Formula & Case & Theory & Bond order (Wiberg) of the In–As linkage to the departing fragment & IAO-derived charge of the indium center [e] & IAO atomic charge on the departing As atom [e] & Wiberg index of the developing In···O bond \\
\hline
first activated complex in the wet oxidation of the In-As bond of InAs cluster In(OH)$_{2}$(H$_{2}$O)-AsH$_{2}$ by H$_{2}$O$_{2}$ in aqueous solution & 6 further explicit waters, etchant at 1 mol/L, multistep oxidation; at this point: In-O forms and 2 H transfers & ωB97M-V/SMD//B3LYP-D4 & 0.90 & 1.27 & -0.21 & 0.19 \\